Simulation summary

TaNbCo3Cu (R3m, rhombohedral), +3% biaxial strain parallel to (0001) by DFT-PBEsol → lowest optical phonon at the zone centre (negative if imaginary) -82.00 cm⁻¹
Cs2VI3F (Immm, orthorhombic) by DFT-PBEsol → lowest optical phonon at the zone centre (negative if imaginary) 25.59 cm⁻¹
Pb2NH (P-3m1) by DFT-HSE06 → lowest optical phonon at the zone centre (negative if imaginary) -287.8 cm⁻¹
RbK3O2 (P-4m2) by DFT-PBEsol → lowest optical phonon at the zone centre (negative if imaginary) 41.43 cm⁻¹, mean electronic relative permittivity 3.312, long-wavelength refractive index (mean over directions) 1.820
Mn2CoAl (F-43m), +0.5% uniaxial strain along [001] by DFT-PBEsol (remark: doubtful) → lowest optical phonon at the zone centre (negative if imaginary) 255.4 cm⁻¹
t-Se by rev-vdW-DF2 → lowest optical phonon at the zone centre (negative if imaginary) 122.0 cm⁻¹, mean lattice thermal conductivity at 300 K 2.736 W/(m K), lattice thermal conductivity along the c axis at 300 K 4.961 W/(m K), mean lattice thermal conductivity at 300 K with a single isotope of each element 2.789 W/(m K) [expt.: thermal conductivity 2 W/(m K) (298 K), thermal conductivity 4.52 W/(m K) (gray (trigonal), along c, 298 K)]
K2WOCl5 (I4mm, tetragonal), using the Rb2WOCl5 cell parameters by DFT-PBEsol → lowest optical phonon at the zone centre (negative if imaginary) -42.24 cm⁻¹
chalcopyrite AgGaSe2 (I-42d, tetragonal), uniaxial strain ε = +2.4% along [110] by DFT-r2SCAN → lowest optical phonon at the zone centre (negative if imaginary) 24.12 cm⁻¹
ZrHf2SSe5 (P3m1, trigonal), uniaxial strain ε = -0.5% along [11-20] by r2SCAN+rVV10 → lowest optical phonon at the zone centre (negative if imaginary) 18.01 cm⁻¹
LiBiF6 (P312) by PET-MAD-S 1.6 (machine-learned potential) → lowest optical phonon at the zone centre (negative if imaginary) 119.6 cm⁻¹
MgCu (P4/mmm, tetragonal), using the MgNi cell parameters by DFT (LDA) → lowest optical phonon at the zone centre (negative if imaginary) 286.1 cm⁻¹
Y2Ag2Ga (Cmmm, orthorhombic), using the Y2Cu2Ga cell parameters by DFT-r2SCAN → lowest optical phonon at the zone centre (negative if imaginary) 58.27 cm⁻¹
MgY3C (Pm-3m, cubic), +3% axial strain along [110] at fixed cross-section by DFT-r2SCAN → lowest optical phonon at the zone centre (negative if imaginary) 96.64 cm⁻¹
NbMoSe3Te (P3m1, trigonal), -2% biaxial strain parallel to (0001) by rVV10 → lowest optical phonon at the zone centre (negative if imaginary) 22.03 cm⁻¹
Cd3ZnSe3Te (Pm, monoclinic), -2.4% biaxial strain parallel to (010) by DFT-HSE06 → lowest optical phonon at the zone centre (negative if imaginary) 35.02 cm⁻¹
AlBNP (Pmm2, orthorhombic), under biaxial strain of -3% in the (010) plane, other dimensions fixed by DFT-PBEsol → lowest optical phonon at the zone centre (negative if imaginary) 268.3 cm⁻¹
ScAgW2O8 (I-4m2), at 7.5 GPa by DFT-r2SCAN → lowest optical phonon at the zone centre (negative if imaginary) -64.74 cm⁻¹, mean electronic relative permittivity 4.377, long-wavelength refractive index (mean over directions) 2.092
Na3InI2Cl4 (P-1, triclinic), +2% biaxial strain parallel to (001) by DFT-r2SCAN → lowest optical phonon at the zone centre (negative if imaginary) 25.54 cm⁻¹
H4SnP2F2 (C2/m, monoclinic), under biaxial strain of -3% in the (001) plane, other dimensions fixed by r2SCAN+D3(BJ) → lowest optical phonon at the zone centre (negative if imaginary) 55.91 cm⁻¹
InGaAl2Sb2As2 (Cm, monoclinic), +3.6% axial strain along [010] at fixed cross-section by DFT-PBEsol → lowest optical phonon at the zone centre (negative if imaginary) 39.46 cm⁻¹
HfIrCu (Cmcm), +1.6% biaxial strain in the (010) plane, other dimensions held by DFT-PBEsol → lowest optical phonon at the zone centre (negative if imaginary) 83.21 cm⁻¹
Ta2AlCo5 (C222, orthorhombic), uniaxial strain ε = +1.2% along [100] by EAM (force field) → lowest optical phonon at the zone centre (negative if imaginary) 68.01 cm⁻¹
Mo2Ru4AgAl (R-3m, rhombohedral), -3.6% axial strain along [0001] at fixed cross-section by DFT-r2SCAN → lowest optical phonon at the zone centre (negative if imaginary) 125.3 cm⁻¹
Y2O2Te (P-3m1, trigonal) by DFT-r2SCAN → lowest optical phonon at the zone centre (negative if imaginary) 114.1 cm⁻¹
Mg2SeTe (R-3m, rhombohedral), P = 2 GPa by DFT-PBEsol → lowest optical phonon at the zone centre (negative if imaginary) 87.34 cm⁻¹
BaSi2 (P6/mmm, hexagonal), -1% biaxial strain parallel to (11-20) by DFT-r2SCAN → lowest optical phonon at the zone centre (negative if imaginary) -72.43 cm⁻¹
ZrAs2O6F2 (P-3m1, trigonal), P = 2 GPa by rVV10 (remark: doubtful: it relaxed to a cell whose proportions differ from the given one's by over 8%) → lowest optical phonon at the zone centre (negative if imaginary) 27.89 cm⁻¹
SrFe2F6 (P-31m, trigonal) by PET-OMat-S (machine-learned potential) (remark: doubtful: it relaxed to a cell whose proportions differ from the given one's by over 8%) → lowest optical phonon at the zone centre (negative if imaginary) 99.55 cm⁻¹
LuTaN2O (Ima2, orthorhombic) by DFT-r2SCAN → lowest optical phonon at the zone centre (negative if imaginary) 70.74 cm⁻¹, mean electronic relative permittivity 8.704, long-wavelength refractive index (mean over directions) 2.950
ZrIrCu (Cmcm, orthorhombic) by optB88-vdW → lowest optical phonon at the zone centre (negative if imaginary) 91.71 cm⁻¹
Cu2InCoSe4 (I-42m, tetragonal) by PET-OMat-S (machine-learned potential) → lowest optical phonon at the zone centre (negative if imaginary) 66.63 cm⁻¹
Ta4Rh (I4/m) by SevenNet-l3i5 (machine-learned potential) (remark: doubtful: it relaxed to a cell whose proportions differ from the given one's by over 8%) → lowest optical phonon at the zone centre (negative if imaginary) 77.90 cm⁻¹